hybrid DFT (HSE06) gives F on O's site next to N on O's site in ZrSiO4 in I41/amd (charge +1, spin 1/2, about Cs symmetry, nucleus: Zr with 6 O at 2.05 to 2.25 Å, 1 N at 2.30 Å and 1 F at 2.34 Å, 2.3 Å from the atom with the most spin) (remark: the isotropic part is numerically unsure by about 3 MHz; the isotropic part lacks core polarization) a smallest-magnitude principal value of the ⁹¹Zr hyperfine tensor of 7.89 MHz, an intermediate-magnitude principal value of the ⁹¹Zr hyperfine tensor of 8.11 MHz and a largest-magnitude principal value of the ⁹¹Zr hyperfine tensor of 9.72 MHz.